According to DFT-PBE, Sr5Sn3 in I4/mcm has a magnetic moment of 0.00 μB/atom.

At the r²SCAN+rVV10 level, Cs2YGaBr6 in Fm-3m shows a magnetic moment of 0.00 μB/atom.

At the DFT-r2SCAN level, Lu2MnO4 in Fd-3m shows a magnetic moment of 0.00 μB/atom.

According to DFT-r2SCAN, YMg2Ni9 in R-3m has a magnetic moment of 0.27 μB/atom.